DFT results

formula, system, theory, mean distance from Li to 3 N neighbours (for the defect's Li) [Å], net spin moment [μB]
GaN, "Li-for-Ga substitution paired with a Mn-for-Ga substitution, charge -1, Cs symmetry", r2SCAN meta-GGA, 2.001, 3